compound & symmetry & system & method & remark & result \\
\hline
YIr2B2 & Fddd & - & r2SCAN & - & absorption of a small sphere in water (400 to 700 nm) 12 μm²/μm³; absorption of a small sphere in water (700 to 1350 nm) 11 μm²/μm³ \\
ZrFeBr6 & C2/c & - & r2SCAN+U+rVV10 & - & mean electron effective mass 5.60 electron masses \\
La6GeAs5 & C2/m & - & r2SCAN+rVV10 & - & mean Bader basin volume (La) 23.3 Å³; mean Bader basin volume (Ge) 36.5 Å³; mean Bader basin volume (As) 35.7 Å³ \\
SnNb3O6 & P63/mcm & - & r2SCAN & - & interband ε2 (3 eV) 5.7; interband ε2 (5 eV) 7.0 \\
Ba2Pd4InGe3 & P-4m2 & - & r2SCAN & - & interband ε2 (0.5 eV) 90; interband ε2 (0.75 eV) 50; interband ε2 (1 eV) 34; interband ε2 (1.25 eV) 24; interband ε2 (1.5 eV) 21; interband ε2 (2 eV) 13 \\
Zn2CoZr & Cmcm & - & r2SCAN & - & mean Bader basin volume (Zr) 15.0 Å³; mean Bader basin volume (Co) 15.2 Å³; mean Bader basin volume (Zn) 15.1 Å³ \\
Cs3Sn2Br5Cl2 & I4/mmm & 119Sn Mössbauer spectrum & r2SCAN+rVV10 & - & isomer shift against CaSnO3 or SnO2 (Sn) 4.07 mm/s; quadrupole splitting (Sn) 0.01 mm/s; field gradient Vzz (Sn) -0.079 ×10²¹ V/m²; field gradient's asymmetry (Sn) 0.00 \\
ZnAg2KF5 & Immm & - & r2SCAN & - & electron mass (along c) 0.46 m_e; electron mass (along a) 0.54 m_e; electron mass (along b) 0.54 m_e \\
K2AcPu3O12 & C2/m & - & r2SCAN+U & - & mean Bader basin volume (K) 22.8 Å³; mean Bader basin volume (Ac) 20.7 Å³; mean Bader basin volume (Pu) 14.0 Å³; mean Bader basin volume (O) 16.3 Å³ \\
Al2Ca3Ge3 & Cmcm & - & r2SCAN & - & field gradient Vzz (Al) -0.78 ×10²¹ V/m²; field gradient's asymmetry (Al) 0.82; quadrupole coupling size (Al) 2.78 MHz; highest NQR line (Al) 0.757 MHz \\
PaPrBa2S6 & P21/c & - & HSE06 & 4f levels left out & calculated least direct gap 3.16 eV; calculated band gap with spin-orbit coupling 2.91 eV; calculated least direct gap with spin-orbit coupling 2.91 eV \\
Ca2NpPuP4 & P2/m & - & r2SCAN & - & net magnetic moment 0.00 μB per atom \\
Ru2ZnBa6O12 & C2/m & - & r2SCAN & - & elastic constant (C44) 41.4 GPa; elastic constant (C55) 41.4 GPa; elastic constant (C66) 48.1 GPa; elastic constant (C15) 0.4 GPa; elastic constant (C25) 0.0 GPa; elastic constant (C35) 0.0 GPa \\
NbFe2MgO6 & P1 & - & r2SCAN+U & - & mean Bader charge (Mg) 1.77 e; mean Bader charge (Fe) 1.69 e; mean Bader charge (Nb) 2.85 e; mean Bader charge (O) -1.33 e \\
In3AuLa2 & Pmm2 & - & r2SCAN & - & states at the Fermi level 0.63 per eV per atom \\
Tl4Y3NpTe8 & R-3m & - & r2SCAN+rVV10 & - & electrons per atom (filled shells, Tl 6s) 1.9; band centre from the valence band top (filled shells, Tl 6s) -5.28 eV; electrons per atom (filled shells, Tl 6p) 1.0; electrons per atom (filled shells, Y 4d) 1.8; electrons per atom (filled shells, Np 6d) 2.0; electrons per atom (filled shells, Np 5f) 4.2 \\